Computed values

- CH$_{3}$CH$_{2}$O adsorbed on Mo(110) with an Cl precoverage of 8.9 nm⁻², 1.12 nm² surface supercell: RPBE//rev-vdW-DF2 (remark: the same calculation in rev-vdW-DF2 missed its lab check on clean surfaces; the layer rearranges into a higher form than its reference, and a lower one may exist) formation energy referenced to gas-phase CH$_{4}$, H$_{2}$O and H$_{2}$ 2.76 eV, E$_{ads}$ − E$_{ads}$(clean surface), positive if weaker 1.80 eV